TiPdSi2 (Pmn21), (100) surface, 7.8 Å film by WC (remark: doubtful: it includes the strain energy of another functional's geometry) → surface energy per unit area 1.32 J m-2
rock-salt lithium hydride, Mg substitutional on Li, 1 in every 27 substituted by PBE (remark: doubtful) → substitution energy 1.81 eV
silicon (R-3m), neutral Si self-interstitial, 32-atom supercell at +1% equibiaxial strain parallel to (111), pure elements as reservoirs by PBE (remark: doubtful: it includes the strain energy of another functional's geometry) → formation energy 4.09 eV
Ba2CoWO6 (Fm-3m) by PBEsol (remark: doubtful) → D(E) averaged from about 0.4 eV below to about 0.4 eV above EF 0.316 states/eV per atom, DOS spin polarization near EF -94.46 %
Au9HgSn2(100) slab (C2), d_slab = 13.1 Å by PBE → work function φ 4.57 eV
HfTa2C3 (P-3m1) by PBEsol → lowest q = 0 optical phonon frequency ν_opt (minus sign if imaginary) 109.3 cm⁻¹
strontium subnitride(11-20) slab (R-3m), d_slab = 9.5 Å by LDA (remark: doubtful: it includes the strain energy of another functional's geometry) → surface energy per unit area 0.70 J m-2
TiC2O6 (C222) by LAK (remark: doubtful: it includes the strain energy of another functional's geometry) → E_form -1.65 eV per atom